formula	system	functional	remark	initial-state ΔBE(O 1s) vs. the O mean in the defect-free film [eV]	initial-state ΔBE(O 1s) vs. the same atom without the defect [eV]
low-density a-InGaZnO4 model with ρ = 5.24 g·cm⁻³	O atom (bonded to 2 Ga and 1 Zn; 2.99 Å from the defect) at an O vacancy (charge 0; the missing O was bonded to 2 In and 2 Zn; nearest metals In at 1.7 Å, Zn at 1.9 Å, In at 2.1 Å, Zn at 2.1 Å and Ga at 3.4 Å)	r2SCAN	not checked against measurements; a learned potential made the glass; with the core hole its sign may differ	-0.45	0.16